At the GGA-PBE level, Pd3Pt5Ge4Si4 (space group Cm) shows a mean distance from Pd to its 6 nearest neighbours of 2.580 Å and a mean distance from Pt to its 6 nearest neighbours of 2.571 Å.